According to PBE, ZrTiO4 (Pmn21) has a me* of 0.97 m_e.